Compound & Symmetry & System & Functional & Remark & Result & experiment \\
\hline
NbVRh$_4$Sn$_2$ & Cmmm, orthorhombic & - & WC & not the ground state; doubtful: it includes the strain energy of another functional's geometry & ΔH$_{mix}$ relative to VRh$_2$Sn (I4/mmm) and NbRh$_2$Sn (I4/mmm) 1.652 meV/atom & - \\
LiTlCl2 & Cmcm & on the lattice of LiTlBr2 & DD-r²SCANH & - & theoretical band-gap energy 5.88 eV & - \\
Na$_2$La$_4$Ta$_2$S$_{11}$O & P1, triclinic & pressurized to 4.5 GPa & r2SCAN & without LO-TO splitting & highest Γ-point phonon frequency 643 cm⁻¹ & - \\
L21 NbFe$_2$Al & - & +2% biaxial strain parallel to (110), zero out-of-plane strain & HSE06 & - & ⟨d$_{NN}$⟩ 2.548 angstrom; shortest center-to-vertex distance in the Nb coordination polyhedron 2.549 angstrom; maximum distance from Nb to its first-shell neighbors 2.581 angstrom & - \\
Nb$_3$Cu & Pm-3n, cubic & - & HSE06 & - & electronic density of states near the Fermi level (within about 0.2 eV) 0.968 states/eV per atom & - \\
open-framework silicon (Si24) & - & under uniaxial strain of +1.6% in the [010] direction, other dimensions fixed & LDA & without LO-TO splitting & highest Γ-point phonon frequency 517 cm⁻¹ & unstrained Si (diamond, Fd-3m): highest zone-centre phonon = 520.2 cm⁻¹ (single crystal, 298 K, Raman scattering) \\
SrCu$_2$SiS$_4$ & I-42m, tetragonal & - & MACE-MPA-0 (machine-learned potential) & doubtful: it relaxed to a cell whose proportions differ from the given one's by over 8% & enthalpy of formation -0.88 eV per atom & - \\
Ba$_2$SrO$_3$ & Cmcm, orthorhombic & - & r²SCAN+D3(BJ) & doubtful & electron effective mass m* 0.64 m₀ & - \\
GaAl$_2$N$_3$ & P3m1, trigonal & -2% biaxial strain parallel to (0001) & PET-OMat-S (machine-learned potential) & - & V/N 10.7 Å³ per atom & - \\
Mg4TaNbN6 & C2 & - & PET-OMAD-S (machine-learned potential) & - & transverse wave speed c$_T$ in a polycrystalline solid 3.705 km s⁻¹; Debye temperature (elastic) 534.7 K & - \\
Tl2CdZnF6 & P4/mmm & +2.4% biaxial strain in the (001) plane & optB88-vdW & - & energy difference ΔE with respect to the unstrained lattice 8.057 meV/atom; mean biaxial stress (tension positive) 3.113 GPa & - \\
GaAl$_4$N$_5$ & I-4, tetragonal & - & r²SCAN+D3(BJ) & - & ⟨ε$_∞$⟩ 4.466; mean long-wavelength refractive index 2.113; n$_e$ − n$_o$ -0.001 & - \\
TiY$_3$N$_4$ & Pm, monoclinic & - & LDA & - & theoretical band-gap energy 0.00 eV & - \\
Cu$_2$SiS$_3$ & Imm2, orthorhombic & - & PBEsol & - & enthalpy of formation -0.49 eV per atom & - \\
TiZnAl & P-6m2, hexagonal & - & optPBE-vdW & without LO-TO splitting & highest Γ-point phonon frequency 343 cm⁻¹ & - \\
Ga$_4$Al$_3$P$_3$Sb$_4$ & R3m, rhombohedral & shear strain of +4.5% between the [0001] and [1-100] directions & HSE06 & - & theoretical band-gap energy 0.19 eV & - \\